First-principles data

According to r2SCAN+rVV10, the point defect S_O (next to 2 Fe and 2 Ti) in ferrous dititanate (FeTi2O5) (P-1) (1 in every 20 substituted) has a substitution energy of 3.7 eV. At the PBEsol+DMFT level, the (010) surface of TiCoNi2Al2 (Cmmm) (12.4 Å film) shows a largest lasting moment of a d shell in the paramagnet of 0.130 μB, a largest instantaneous moment of a d shell of 1.598 μB and a mass enhancement of the quasiparticles of 1.257. According to DFT (PBEsol), the neutral point defect Ge_i in Ge2Si5 (I-4m2) (periodic cell with 70 atoms) has a calculated widest gap near the Fermi level of 0.339 eV and a calculated gap between filled and empty levels of 0.000 eV. According to r2SCAN+rVV10, a neutral Pb-on-Na antisite (site 2 of 2) in Na2PbCdCl6 (R3) (30-atom cell, from the pure elements) has a formation energy of 3.8 eV. According to HISS, the (11-20) surface of Cu2NaKTe2 (P-3m1) (11.0 Å slab) has an ionization potential of 5.0 eV. According to r2SCAN+rVV10, the point defect Mo_Pt in PtTe (R-3m) (1 in every 14 substituted) has a substitution energy of 1.5 eV. According to r2SCAN meta-GGA, the point defect Sn_Mg (next to 12 Cu, 1 In and 3 Mg) in InCu8Mg3 (P3m1) (1 in every 9 substituted) has a substitution energy of 0.4 eV. According to rev-vdW-DF2, the (11-20) surface of BiSc2S (R-3m) (7.6 Å slab) has a density of states within about 0.2 eV of the Fermi level of 0.576 states/eV per atom. According to r2SCAN+D4, the (110) surface of Mg4CuO5 (I4/mmm) (8.4 Å film) has a calculated band gap of 0.0 eV. At the rev-vdW-DF2 level, a neutral H interstitial in In5Al (Cmmm) (36-atom cell) shows a density of states within about 0.4 eV of the Fermi level of 0.442 states/eV per atom. At the DFT (PBEsol) level, the point defect Pb_Sn in SnCoFe2 (F-43m) (1 in every 8 substituted) shows a density of states within about 0.4 eV of the Fermi level of 0.746 states/eV per atom, a spin polarisation near the Fermi level of -24.76 %, a net spin moment of the cell of 42.41 μB and a largest spin moment on one atom of 2.736 μB. According to r2SCAN meta-GGA, the point defect P_S in a sheet of ordered InTe0.5S0.5 (1 in every 9 substituted) has a lattice constant a of 4.140 Å, a height between the outermost atoms of 5.353 Å, a mean distance from the doped site to its 3 nearest neighbours of 2.573 Å and a change in area per atom of 0.690 %. At the r2SCAN meta-GGA level, the neutral point defect V_Zn (site 2 of 3) in zinc monoxide (ZnO) (R3m) (periodic cell with 24 atoms) shows a mean outward shift of the defect site's first shell of neighbours of 0.157 Å and a largest shift of a host atom of 0.179 Å. According to HSE06 hybrid DFT, a sheet of Pb2SrO2Cl2 (C2/m) (3-layer stack) has an ionization potential of 6.6 eV. At the r2SCAN meta-GGA level, the point defect Ag_Mg in Zn2CdMgSe4 (I-42m) (1 in every 5 substituted) shows a substitution energy of 3.5 eV. According to DFT (PBEsol), Ag2Au3Sn (C2) has a density of states within about 0.4 eV of the Fermi level of 0.292 states/eV per atom and an energy of mixing from Ag5Sn and Au5Sn in the C2/m structure of -34.72 meV/atom.